{"compound": "Tl2PdCl4", "space_group": "P4/mmm", "system": "neutral Cl vacancy", "method": "r2SCAN+rVV10", "change in net magnetic moment per vacancy [μB]": 1}
{"compound": "cubic TlInCl2", "space_group": "Fm-3m", "system": "neutral V(Cl)", "method": "r2SCAN+rVV10", "change in net magnetic moment per vacancy [μB]": 1}
{"compound": "K2CdThO4", "space_group": "P2/m", "system": "neutral Cd vacancy", "method": "DFT-r2SCAN", "change in net magnetic moment per vacancy [μB]": 2}
{"compound": "tetragonal CsLiCdS2", "space_group": "I-4m2", "system": "neutral V(Cd)", "method": "r2SCAN+rVV10", "change in net magnetic moment per vacancy [μB]": 0.00}
{"compound": "rhombohedral Sr3La4Cu7O21", "space_group": "R3", "system": "neutral V(O)", "method": "DFT-r2SCAN", "change in net magnetic moment per vacancy [μB]": 0.02}
{"compound": "tetragonal KAgO", "space_group": "I4/mmm", "system": "neutral V(Ag)", "method": "DFT-r2SCAN", "change in net magnetic moment per vacancy [μB]": 1}
{"compound": "CsCl-type TlCl", "system": "neutral V(Cl)", "method": "r2SCAN+rVV10", "change in net magnetic moment per vacancy [μB]": 0.00}
{"compound": "double perovskite Sr2CoNbO6", "space_group": "Fm-3m", "system": "neutral V(O)", "method": "DFT-r2SCAN", "change in net magnetic moment per vacancy [μB]": 0.00}
{"compound": "orthorhombic AgTaS3", "space_group": "Cmcm", "system": "neutral V(Ag)", "method": "DFT-r2SCAN", "change in net magnetic moment per vacancy [μB]": 0.00}
{"compound": "β-GaSe", "system": "neutral V(Se)", "method": "r2SCAN+rVV10", "change in net magnetic moment per vacancy [μB]": 0.00}
{"compound": "rhombohedral Si5O(AsO4)6", "space_group": "R-3", "system": "neutral V(O)", "method": "DFT-r2SCAN", "change in net magnetic moment per vacancy [μB]": 0.00}
{"compound": "orthorhombic Na3AgO2", "space_group": "Ibam", "system": "neutral V(Ag)", "method": "DFT-r2SCAN", "change in net magnetic moment per vacancy [μB]": 0.00}
{"compound": "cubic ZrV2O7", "space_group": "Pa-3", "system": "neutral v(O)", "method": "DFT-r2SCAN", "change in net magnetic moment per vacancy [μB]": 2}
{"compound": "HfGeS4", "space_group": "P2/m", "system": "neutral S vacancy", "method": "r2SCAN+rVV10", "change in net magnetic moment per vacancy [μB]": 0.00}
{"compound": "NaY2GaSe4", "space_group": "C2/m", "system": "neutral Se vacancy", "method": "r2SCAN+rVV10", "change in net magnetic moment per vacancy [μB]": 0.00}
{"compound": "perovskite KTaO3", "system": "neutral V(O)", "method": "DFT-r2SCAN", "change in net magnetic moment per vacancy [μB]": 0.00}
{"compound": "orthorhombic TaO(AsO4)", "space_group": "Pnma", "system": "neutral V(O)", "method": "DFT-r2SCAN", "change in net magnetic moment per vacancy [μB]": 0.00}
{"compound": "wurtzite CoO", "space_group": "P63mc", "system": "neutral V(O)", "method": "r2SCAN+U", "change in net magnetic moment per vacancy [μB]": 0.00}
{"compound": "tetragonal ThNiSbN", "space_group": "P4/nmm", "system": "neutral V(N)", "method": "DFT-r2SCAN", "change in net magnetic moment per vacancy [μB]": 0.00}
{"compound": "Li2SiO3", "space_group": "C2221", "system": "neutral Si vacancy", "method": "DFT-PBEsol", "change in net magnetic moment per vacancy [μB]": 0.00}
{"compound": "BaMn2O3", "space_group": "Immm", "system": "neutral O vacancy", "method": "r2SCAN+U", "change in net magnetic moment per vacancy [μB]": 0.00}
{"compound": "tetragonal BaSrFe2O6", "space_group": "P4/mmm", "system": "neutral V(O)", "method": "r2SCAN+U", "change in net magnetic moment per vacancy [μB]": 1.74}